Computed values

With LAK ΔSCF on r²SCAN geometries, we obtain for a Ga atom (neighbours O at 1.75, 1.79 and 1.83 Å; nearest metal Zn at 2.59 Å; 2.38 Å from the defect) at an O vacancy (charge +2; the missing O was bonded to 2 In and 1 Ga; nearest metals Ga at 2.4 Å, In at 2.4 Å, In at 2.4 Å, Zn at 3.0 Å and In at 3.6 Å) in amorphous indium gallium zinc oxide with an atomic ratio of In:Ga:Zn = 1:2:1 (remark: not checked against measurements; a learned potential made the glass; without the cell's charged background, about 0.2 eV higher per unit of positive charge) an E$_{B}$(Ga 2p) − ⟨E$_{B}$(Ga 2p, defect-free film)⟩ of 1.08 eV.

With HSE06 ΔSCF on r²SCAN geometries, we obtain for a Ga atom (neighbours O at 1.84, 1.89, 1.96 and 2.04 Å; H at 1.69 Å; nearest metal In at 3.15 Å; 1.69 Å from the defect) at interstitial H (charge -1; as H on metal; nearest metals Ga at 1.7 Å, In at 2.0 Å, Ga at 2.6 Å, In at 3.6 Å and Ga at 3.7 Å) in amorphous indium gallium oxide with an atomic In:Ga ratio of 3:1 (remark: not checked against measurements; a learned potential made the glass; usually not the lowest form at this charge; without the cell's charged background, about 0.2 eV higher per unit of positive charge) an E$_{B}$(Ga 2p) − ⟨E$_{B}$(Ga 2p, defect-free film)⟩ of -0.37 eV.

Calculations on a Ga atom (with a share of the trapped electrons; neighbours O at 1.86, 1.88 and 2.03 Å; nearest metal Ga at 2.55 Å; 1.73 Å from the defect) at an O vacancy holding one H (charge -1; as H on metal; the missing O was bonded to 3 Ga; nearest metals Ga at 1.6 Å, Ga at 1.7 Å, Ga at 2.2 Å, Zn at 3.3 Å and Ga at 3.5 Å) in amorphous gallium zinc oxide with an atomic Ga:Zn ratio of 2:1 with r²SCAN ΔSCF (remark: not checked against measurements; a learned potential made the glass; metals trap two of the electrons; without the cell's charged background, about 0.2 eV higher per unit of positive charge) yield an E$_{B}$(Ga 2p) − ⟨E$_{B}$(Ga 2p, defect-free film)⟩ of -0.44 eV.

Calculations on a Ga atom (neighbours O at 1.79, 1.81 and 1.86 Å; H at 1.71 Å; nearest metal Zn at 3.05 Å; 1.71 Å from the defect) at an O vacancy holding one H (charge +1; as H on metal; the missing O was bonded to 1 In, 1 Ga and 1 Zn; nearest metals Ga at 1.9 Å, In at 2.1 Å, Zn at 2.2 Å, Ga at 3.5 Å and Zn at 3.6 Å) in amorphous indium gallium zinc oxide with an atomic ratio of In:Ga:Zn = 1:4:1 with r²SCAN ΔSCF (remark: not checked against measurements; a learned potential made the glass; without the cell's charged background, about 0.2 eV higher per unit of positive charge) yield an E$_{B}$(Ga 2p) − ⟨E$_{B}$(Ga 2p, defect-free film)⟩ of 0.08 eV.

With HSE06 ΔSCF, we obtain for a Ga atom (bonded to 3 O at 1.81 to 2.21 Å and 1 N at 1.83 Å; bonded to the added N; 0.2 Å into the amorphous InGaZn4O7 from the interface) at an O vacancy with 2 N in place of 2 O beside it (charge +6; 1.3 Å into the amorphous InGaZn4O7 from the interface) in a stack of bilayer of a-HfO$_{2}$ on top of a-InGaZn$_{4}$O$_{7}$ (remark: atoms' shifts narrowly missed their lab check; one small model of the interface; includes a wider rearrangement of the stack; an unsure alignment; atoms move off their sites; the defect has rebonded away from its first site) a Ga 2p CLS vs. mean BE inside defect-free a-InGaZn$_{4}$O$_{7}$ of 0.69 eV.

Calculations on a Ga atom (neighbours O at 1.89, 1.94, 1.94 and 1.97 Å; H at 1.65 Å; nearest metal Ga at 2.79 Å; 1.65 Å from the defect) at interstitial H (charge -1; as H on metal; nearest metals Ga at 1.7 Å, Ga at 1.8 Å, Ga at 2.6 Å, Ga at 2.9 Å and Ga at 3.2 Å) in Ga$_{2}$O$_{3}$ in the amorphous state with HSE06 ΔSCF on r²SCAN geometries (remark: not checked against measurements; a learned potential made the glass; usually not the lowest form at this charge; without the cell's charged background, about 0.2 eV higher per unit of positive charge) yield an E$_{B}$(Ga 2p) − ⟨E$_{B}$(Ga 2p, defect-free film)⟩ of -0.36 eV.

With HSE06 ΔSCF, we obtain for a Ga atom (bonded to 3 O at 1.77 to 1.80 Å and 1 S at 2.28 Å; bonded to the added S; 1.0 Å into the amorphous InGaZnO4 from the interface) at an O vacancy with added S (charge +2; 1.6 Å into the amorphous InGaZnO4 from the interface) in a stack of amorphous Al2O3 on amorphous InGaZnO4 (remark: atoms' shifts narrowly missed their lab check; one small model of the interface) a Ga 2p CLS vs. mean BE inside defect-free a-InGaZnO$_{4}$ of 0.20 eV.

With LAK ΔSCF on r²SCAN geometries, we obtain for a Ga atom (neighbours O at 1.83, 1.88 and 1.94 Å; H at 1.56 Å; nearest metal Zn at 3.02 Å; 1.56 Å from the defect) at an O vacancy with one H 2.7 Å away (charge -1; as H on metal; the missing O was bonded to 1 Ga and 2 Zn; the metals nearest to the vacant site are Ga at 1.4 Å, Zn at 1.8 Å, Ga at 2.9 Å, Zn at 3.4 Å and Ga at 3.7 Å) in amorphous InGaZnO$_{4}$ with a low mass density of 5.53 g cm⁻³ (remark: not checked against measurements; a learned potential made the glass; metals trap two of the electrons, and in HSE06 such forms are almost never as stable as charge +1; without the cell's charged background, about 0.2 eV higher per unit of positive charge) an E$_{B}$(Ga 2p) − ⟨E$_{B}$(Ga 2p, defect-free film)⟩ of -0.13 eV.

With r²SCAN ΔSCF, we obtain for a Ga atom (with a share of the trapped electrons; neighbours O at 1.87, 1.87 and 1.89 Å; nearest metal Ga at 2.50 Å; 1.58 Å from the defect) at an O vacancy with one H 2.3 Å away (charge -1; as H on metal; the missing O was bonded to 2 Ga and 1 Zn; the metals nearest to the vacant site are Ga at 1.6 Å, Ga at 1.8 Å, Zn at 2.5 Å, Zn at 2.9 Å and Zn at 3.3 Å) in amorphous Ga-Zn oxide (Ga:Zn = 1:5) (remark: not checked against measurements; a learned potential made the glass; metals trap two of the electrons, and in HSE06 such forms are almost never as stable as charge +1; without the cell's charged background, about 0.2 eV higher per unit of positive charge) an E$_{B}$(Ga 2p) − ⟨E$_{B}$(Ga 2p, defect-free film)⟩ of -0.54 eV.

With r²SCAN ΔSCF on HSE06 geometries, we obtain for a Ga atom (bonded to 1 H at 1.68 Å and 3 N at 1.91 to 1.93 Å; bonded to the added H; 0.9 Å into the GaN from the interface at the Ga face (0001) of GaN) at an N vacancy with added H (charge 0; 0.9 Å into the GaN from the interface at the Ga face (0001) of GaN) in a stack of pseudomorphic Al$_{0.25}$Ga$_{0.75}$N/GaN(0001) (remark: atoms' shifts narrowly missed their lab check; one small model of the interface; the alloy is an ordered stand-in) a Ga 2p binding energy shift referenced to the average in the interior of defect-free GaN of 0.38 eV.

Calculations on the Ga-Ga pair (Ga$_{Zr}$–Ga$_{Zr}$) in monoclinic zirconia (charge 0, atom: Ga with 5 O at 1.88 to 2.35 Å, part of the defect) with r²SCAN ΔSCF (remark: such values missed their lab check, which had only other elements) yield a Ga 2p core-level binding energy shift relative to substitutional Ga on the Zr site in charge state -1 of 0.45 eV, an initial-state term of ΔE$_{B}$(Ga 2p) (reference: Ga on the Zr site, defect charge -1) of 0.42 eV and a final-state screening term in ΔE$_{B}$(Ga 2p) relative to Ga_Zr(q = -1) of 0.03 eV.

With HSE06 ΔSCF on r²SCAN geometries, we obtain for a Ga atom (with a share of the trapped electrons; neighbours O at 1.86, 1.87 and 1.88 Å; nearest metal Zn at 2.58 Å; 1.71 Å from the defect) at an O vacancy with one H 2.9 Å away (charge -1; as H on metal; the missing O was bonded to 1 Ga and 3 Zn; the metals nearest to the vacant site are Zn at 1.7 Å, Ga at 1.7 Å, Zn at 1.7 Å, Zn at 2.6 Å and Zn at 2.9 Å) in amorphous indium gallium zinc oxide with an atomic ratio of In:Ga:Zn = 1:3:6 (remark: not checked against measurements; a learned potential made the glass; metals trap two of the electrons, and in HSE06 such forms are almost never as stable as charge +1; without the cell's charged background, about 0.2 eV higher per unit of positive charge) an E$_{B}$(Ga 2p) − ⟨E$_{B}$(Ga 2p, defect-free film)⟩ of -0.71 eV.

With LAK ΔSCF on r²SCAN geometries, we obtain for a Ga atom (with a share of the trapped electrons; neighbours O at 1.82, 1.92 and 2.02 Å; nearest metal Ga at 2.56 Å; 1.54 Å from the defect) at an O vacancy (charge 0; the missing O was bonded to 3 Ga; nearest metals Ga at 1.5 Å, Ga at 1.8 Å, Ga at 2.4 Å, Ga at 2.9 Å and In at 3.6 Å) in amorphous indium gallium oxide with an atomic In:Ga ratio of 1:5 (remark: not checked against measurements; a learned potential made the glass) an E$_{B}$(Ga 2p) − ⟨E$_{B}$(Ga 2p, defect-free film)⟩ of -0.51 eV.

With HSE06 ΔSCF on r²SCAN geometries, we obtain for a Ga atom (with a share of the trapped electrons; neighbours O at 1.81, 1.86 and 1.89 Å; nearest metal In at 2.66 Å; 2.52 Å from the defect) at an O vacancy holding one H (charge -1; as H on metal; the missing O was bonded to 1 In, 1 Ga and 1 Zn; nearest metals Zn at 1.5 Å, In at 2.1 Å, Ga at 2.5 Å, Zn at 3.3 Å and Zn at 3.4 Å) in amorphous indium gallium zinc oxide with an atomic ratio of In:Ga:Zn = 5:1:3 (remark: not checked against measurements; a learned potential made the glass; it may ionize in a larger cell; metals trap two of the electrons, and in HSE06 such forms are almost never as stable as charge +1; without the cell's charged background, about 0.2 eV higher per unit of positive charge) an E$_{B}$(Ga 2p) − ⟨E$_{B}$(Ga 2p, defect-free film)⟩ of -0.78 eV.

With HSE06 ΔSCF, we obtain for a Ga atom (bonded to 3 N at 1.87 to 1.89 Å; 0.0 Å from the defect's centre; 1.2 Å into the GaN from the interface at the Ga face (0001) of GaN) at a Ga dangling bond (backed by three N) (charge +1; 1.2 Å into the GaN from the interface at the Ga face (0001) of GaN) in a stack of Al$_{2}$SiO$_{5}$/GaN(0001) (remark: atoms' shifts narrowly missed their lab check; one small model of the interface) a change in the same atom's Ga 2p binding energy on introducing the defect of 1.80 eV.

With r²SCAN ΔSCF, we obtain for a random atom in amorphous gallium zinc oxide with an atomic Ga:Zn ratio of 5:1 (free of defects) (remark: not checked against measurements; a learned potential made the glass) a mean Ga 2p binding energy of 16 sites minus that of all Ga atoms in the defect-free film of -0.07 eV, a shift in Ga 2p core-electron binding energy (ΔCEBE) from the Ga average of the film without defects, minimum of 16 sites of -0.41 eV, a shift in Ga 2p core-electron binding energy (ΔCEBE) from the Ga average of the film without defects, maximum of 16 sites of 0.42 eV, a site-to-site variation (1σ) in the Ga 2p core-level shift across 16 sites of 0.24 eV, a ΔE$_{B}$(Ga 2p) relative to the Ga average in the defect-free film (mean of the 6 sites coordinated to 4 O) of 0.00 eV and a ΔE$_{B}$(Ga 2p) relative to the Ga average in the defect-free film (mean of the 10 sites coordinated to 5 O) of -0.11 eV.

Calculations on a Ga atom (bonded to 3 O at 1.86 to 1.98 Å and 1 Zn at 2.39 Å; 1.4 Å from the defect's centre; 0.6 Å into the amorphous InGa3Zn2O8 from the interface) at an O vacancy (charge 0; 0.2 Å into the amorphous InGa3Zn2O8 from the interface) in a stack of bilayer of a-Al$_{2}$O$_{3}$ on top of a-InGa$_{3}$Zn$_{2}$O$_{8}$ with PBEsol ΔSCF on HSE06 geometries (remark: atoms' shifts narrowly missed their lab check; one small model of the interface) yield a Ga 2p CLS vs. mean BE inside defect-free a-InGa$_{3}$Zn$_{2}$O$_{8}$ of -0.58 eV, a Ga 2p initial-state shift with respect to the average binding energy in the interior of the amorphous InGa$_{3}$Zn$_{2}$O$_{8}$ without the defect of -0.13 eV and a final-state contribution to the Ga 2p core-level shift relative to the mean line inside defect-free amorphous InGa$_{3}$Zn$_{2}$O$_{8}$ of -0.45 eV.

With LAK ΔSCF on r²SCAN geometries, we obtain for a Ga atom (neighbours O at 1.85, 1.90, 2.04, 2.30 and 2.32 Å; H at 1.62 Å; nearest metal In at 2.96 Å; 1.62 Å from the defect) at interstitial H (charge -1; as H on metal; nearest metals Ga at 1.6 Å, In at 2.1 Å, Ga at 2.8 Å, Ga at 2.8 Å and Ga at 2.8 Å) in amorphous indium gallium oxide with an atomic In:Ga ratio of 1:2 (remark: not checked against measurements; a learned potential made the glass; usually not the lowest form at this charge; without the cell's charged background, about 0.2 eV higher per unit of positive charge) an E$_{B}$(Ga 2p) − ⟨E$_{B}$(Ga 2p, defect-free film)⟩ of -0.12 eV.

With HSE06 ΔSCF on r²SCAN geometries, we obtain for substitutional Te on the Sb site in cubic gallium antimonide (charge +1, atom: Ga with 3 Sb at 2.64 to 2.65 Å and 1 Te at 2.76 Å, 2.8 Å from the defect) (remark: such values missed their lab check, which had only other elements; one k-point can split like atoms by about 0.3 eV) a Ga 2p BE shift vs. pristine crystal of 0.49 eV.

Calculations on a Ga atom (neighbours O at 1.87, 1.96, 2.03 and 2.04 Å; H at 1.58 Å; nearest metal Zn at 2.93 Å; 1.58 Å from the defect) at an O vacancy holding two H (charge +2; as one H on metal and a hydroxyl; the missing O was bonded to 1 In and 2 Ga; nearest metals Ga at 1.9 Å, Ga at 2.2 Å, In at 2.8 Å, In at 3.4 Å and In at 3.5 Å) in amorphous indium gallium zinc oxide with an atomic ratio of In:Ga:Zn = 3:1:1 with LAK ΔSCF on r²SCAN geometries (remark: not checked against measurements; a learned potential made the glass; without the cell's charged background, about 0.2 eV higher per unit of positive charge) yield an E$_{B}$(Ga 2p) − ⟨E$_{B}$(Ga 2p, defect-free film)⟩ of -0.27 eV.

Calculations on a Ga atom (with a share of the trapped electrons; neighbours O at 1.89, 1.93 and 1.96 Å; nearest metal In at 2.77 Å; 1.69 Å from the defect) at an O vacancy with one H 3.2 Å away (charge -1; as H on metal; the missing O was bonded to 3 In and 1 Ga; the metals nearest to the vacant site are Ga at 1.7 Å, In at 1.8 Å, In at 2.5 Å, Ga at 3.6 Å and Ga at 3.7 Å) in amorphous indium gallium oxide with an atomic In:Ga ratio of 1:1 with r²SCAN ΔSCF (remark: not checked against measurements; a learned potential made the glass; metals trap two of the electrons, and in HSE06 such forms are almost never as stable as charge +1; without the cell's charged background, about 0.2 eV higher per unit of positive charge) yield an E$_{B}$(Ga 2p) − ⟨E$_{B}$(Ga 2p, defect-free film)⟩ of -0.47 eV.

With HSE06 ΔSCF, we obtain for a Ga atom (bonded to 2 O at 1.81 to 1.85 Å, 1 N at 2.20 Å and 1 Si at 2.48 Å; 1.3 Å from the defect's centre; 1.4 Å into the amorphous SiO2 from the interface at the N face (000-1) of GaN) at an O vacancy (charge 0; 1.7 Å into the amorphous SiO2 from the interface at the N face (000-1) of GaN) in a stack of slab of GaN with SiO$_{2}$-covered polar faces (remark: atoms' shifts narrowly missed their lab check; one small model of the interface) a change in the same atom's Ga 2p binding energy on introducing the defect of -0.03 eV.

With r²SCAN ΔSCF, we obtain for a metal with a share of the trapped electrons at an O vacancy (charge 0) in amorphous indium gallium zinc oxide with an atomic ratio of In:Ga:Zn = 4:1:1 (remark: not checked against measurements; a learned potential made the glass; some sites aren't minima in HSE06) a Ga 2p BE shift vs. the defect-free film's Ga mean (average of 8 Ga sites) of -0.39 eV, a Ga 2p XPS binding-energy shift from the element's average in the defect-free film (lowest of 8 sites occupied by Ga) of -0.88 eV, a Ga 2p core-level binding energy shift relative to the Ga average in the defect-free film (maximum over 8 sites where the atom is Ga) of -0.09 eV and a 1σ spread of the Ga 2p core-level binding-energy shift over 8 sites where that atom is Ga of 0.25 eV.

Calculations on a Ga atom (bonded to 3 As at 2.40 to 2.42 Å; 2.6 Å from the defect's centre; 1.4 Å into the In0.5Ga0.5As from the interface) at an As dangling bond (backed by two Ga and one In) with added F (charge 0; 0.9 Å into the In0.5Ga0.5As from the interface) in a stack of Al2O3 on In0.5Ga0.5As(110) with HSE06 ΔSCF (remark: atoms' shifts narrowly missed their lab check; one small model of the interface; the alloy is an ordered stand-in) yield a Ga 2p binding energy shift referenced to the average in the interior of defect-free In$_{0.5}$Ga$_{0.5}$As of 0.61 eV.

With PBEsol ΔSCF on r²SCAN geometries, we obtain for a missing P atom in zinc-blende gallium phosphide (charge -3, atom: Ga with 3 P at 2.42 to 2.57 Å and 2 Ga at 2.84 Å, 1.8 Å from the defect) (remark: such values missed their lab check, which had only other elements; metastable, as the same atoms form a lower defect; one k-point can split like atoms by about 0.3 eV) a Ga 2p BE shift vs. pristine crystal of -1.56 eV.

Calculations on a Ga atom (bonded to 4 O at 1.81 to 1.97 Å; 2.7 Å from the defect's centre; 3.0 Å into the amorphous InGaZnO4 from the interface) at an O vacancy with added Cl (charge +1; 2.5 Å into the amorphous InGaZnO4 from the interface) in a stack of bilayer of a-SiO$_{2}$ on top of a-InGaZnO$_{4}$ with r²SCAN ΔSCF on HSE06 geometries (remark: atoms' shifts narrowly missed their lab check; one small model of the interface; includes a wider rearrangement of the stack) yield a Ga 2p CLS vs. mean BE inside defect-free a-InGaZnO$_{4}$ of 0.30 eV.

With PBEsol ΔSCF on r²SCAN geometries, we obtain for the As-Ga pair (As$_{Ga}$–Ga$_{As}$) in ZB gallium arsenide (charge 0, atom: Ga with 3 Ga at 2.38 to 2.39 Å and 1 As at 2.49 Å, part of the defect) (remark: such values missed their lab check, which had only other elements; one k-point can split like atoms by about 0.3 eV) a Ga 2p BE shift vs. pristine crystal of -0.97 eV.

Calculations on a Ga atom (neighbours O at 1.90, 1.91, 1.97 and 2.02 Å; H at 1.72 Å; nearest metal Ga at 3.11 Å; 1.72 Å from the defect) at an O vacancy with one H 4.4 Å away (charge +1; as H on metal; the missing O was bonded to 1 In and 2 Ga; the metals nearest to the vacant site are Ga at 2.1 Å, Ga at 2.5 Å, In at 2.7 Å, In at 3.1 Å and Ga at 3.2 Å) in amorphous indium gallium oxide with an atomic In:Ga ratio of 2:1 with r²SCAN ΔSCF (remark: not checked against measurements; a learned potential made the glass; without the cell's charged background, about 0.2 eV higher per unit of positive charge) yield an E$_{B}$(Ga 2p) − ⟨E$_{B}$(Ga 2p, defect-free film)⟩ of 0.01 eV.

Calculations on the Ga-O pair (Ga$_{Si}$–O$_{i}$) in zinc-blende SiGe [F$\bar{4}$3m, No. 216] (an ordered alloy, charge -1, atom: Ga with 4 Ge at 2.39 to 2.42 Å, part of the defect) with r²SCAN ΔSCF (remark: such values missed their lab check, which had only other elements; one k-point can split like atoms by about 0.3 eV) yield a Ga 2p core-level binding energy shift relative to substitutional Ga on the Si site in charge state -1 of 0.03 eV, an initial-state term of ΔE$_{B}$(Ga 2p) (reference: Ga on the Si site, defect charge -1) of 0.05 eV and a final-state screening term in ΔE$_{B}$(Ga 2p) relative to Ga_Si(q = -1) of -0.02 eV.

With PBEsol ΔSCF on HSE06 geometries, we obtain for a Ga atom (bonded to 4 O at 1.85 to 1.92 Å; 2.8 Å from the defect's centre; 1.2 Å into the amorphous In3GaZn2O8 from the interface) at an O vacancy with added H (charge +1; 0.8 Å into the amorphous In3GaZn2O8 from the interface) in a stack of amorphous Al2O3 on amorphous In3GaZn2O8 (remark: atoms' shifts narrowly missed their lab check; one small model of the interface) a change in the same atom's Ga 2p binding energy on introducing the defect of 0.38 eV, an initial-state contribution to the Ga 2p core-level shift relative to the same atom without the defect of 0.50 eV and a Ga 2p ΔBE, final-state part (with defect minus without, same atom) of -0.12 eV.